DFT results

## zincblende ZnS, substitutional germanium impurity at the zinc site, total magnetic moment 0 μB for q = +2 and 1 μB for q = +1
DFT-r2SCAN results
generalized coordinate change ΔQ, charge states +2/+1: 2.41 amu^½ Å
largest shift in atomic position between the relaxed +2 and +1 charge states: 0.16 Å